First-principles data

According to r2SCAN+rVV10, (cyclopentadienyl)tris(dimethylamido)hafnium adsorbed on a full inhibitor layer of CF3COOH (bound by CF3COOH → C2OF3* + O* + ½ H2; 3.4 per nm²), less one molecule per cell, on W (110), bare (1.48 nm² supercell) has a shortest distance from the molecule's C to the surface's W of 2.66 Å, a height of the precursor's Hf above the undisturbed layer's top heavy atom of 1.3 Å and a net Bader charge of the adsorbed molecule of 0.29 e.